gaseous As(OEt)2⁺, singlet, cation of: diethoxoarsenic by ωB97X-D3(BJ) → shortest As-O distance (center to ligand) 1.676 Å, longest As-O distance (center to ligand) 1.696 Å, O-As-O angle 100 degrees